- sodium cobalt palladium oxide (Na2CoPdO4) [P2/m, No. 10]: r2SCAN+U electrons per atom (filled shells, Co 3d) 7.1, band centre from the valence band top (filled shells, Co 3d) -3.30 eV, electrons per atom (filled shells, Pd 4d) 8.2, band centre from the valence band top (filled shells, Pd 4d) -3.84 eV, electrons per atom (filled shells, O 2p) 5.0, band centre from the valence band top (filled shells, O 2p) -4.13 eV
- BaY4Al5 [P4/mmm]: r2SCAN meta-GGA elastic constant (C11) 64.9 GPa, elastic constant (C12) 48.9 GPa, elastic constant (C13) 44.1 GPa, elastic constant (C33) 77.7 GPa, elastic constant (C44) 53.1 GPa, elastic constant (C66) 62.4 GPa
- C13H10ClNO [P-1, No. 2]: r2SCAN+rVV10 elastic constant (C45) 0.7 GPa, elastic constant (C46) -0.5 GPa, elastic constant (C56) -0.9 GPa
- zinc blende GaSb: r2SCAN+rVV10 shifted to the HSE06 gap direct absorption at 589 nm 14 per μm, efficiency of an ideal solar cell 0.5 μm thick by direct absorption 26.1 %
- Y-Ni-Zn-Sn compound YNi4ZnSn2 [R-3m, No. 166]: r2SCAN meta-GGA mean Bader charge (Y) 1.69 e, mean Bader charge (Ni) -0.53 e, mean Bader charge (Zn) 0.26 e, mean Bader charge (Sn) 0.08 e
- thallium manganese ruthenium oxide (TlMnRuO6) [P312, No. 149]: r2SCAN meta-GGA formation energy -1.3 eV per atom
- GePRh2Sr [I4mm, No. 107]: r2SCAN meta-GGA nearest neighbours (Rh–P) 2.32 Å, nearest neighbours (Rh–Ge) 2.46 Å, nearest neighbours (Sr–P) 3.28 Å
- NaP2S6Yb [P-1, No. 2]: HSE06 hybrid DFT sizes of the largest moments within atomic spheres (Yb) 0.97 μB